{"formula": "amorphous SiC:H dielectric whose H atomic fraction is 42% (represented by Si40C44H60)", "case": "reaction Si-C + HBr → Si-Br + H-C of one molecule with one Si-C bond, at one 1.88 Å bond picked as typical, with the attacked Si bonded to 3 C and 1 Si, and the leaving C to 2 H and 2 Si at angles of 101°, 113° and 116° to the bond", "xc": "transition-state theory on r2SCAN+rVV10", "remark": "not checked against measurements; the glass is a bond-switching model; other bonds change too; a higher saddle may lie on the way; no tunnelling or back reaction", "log10 of the frequency factor in s⁻¹ at 25 °C, zero-point term included": 14.4, "log₁₀ of the elementary-step rate constant in s⁻¹ once the molecule has reached the bond, at 400 °C": 10.1, "log10 of the reaction rate per bond in s⁻¹ at 400 °C, in equilibrium with the gas at 1 bar": -10.7, "log10 of the frequency factor in s⁻¹ at 400 °C, zero-point term included": 13.7, "log₁₀ of the elementary-step rate constant in s⁻¹ once the molecule has reached the bond, at 900 °C": 11.4, "log10 of the reaction rate per bond in s⁻¹ at 900 °C, in equilibrium with the gas at 1 bar": -3.7}
{"formula": "phosphosilicate glass with one P to eight Si (modelled as Si32P4O74)", "case": "reaction Si-O + CH3OH → Si-OCH3 + H-O of one molecule with one Si-O bond, at one 1.63 Å bond picked for a low transition state, with the attacked Si bonded to 4 O, and the leaving O to 1 P and 1 Si at an angle of 155° to the bond", "xc": "transition-state theory on r2SCAN+rVV10", "remark": "not checked against measurements; the glass is a bond-switching model; rough, as the saddle's unstable mode wasn't resolved; no tunnelling or back reaction", "log10 of the frequency factor in s⁻¹ at 900 °C, zero-point term included": 13.1}